{"compound": "zinc-blende ZnS", "space_group": "F-43m", "method": "HSE06@PBE", "computed min. direct gap [eV]": 3.401, "experiment": "band gap = 3.8 eV (sphalerite, p-type)"}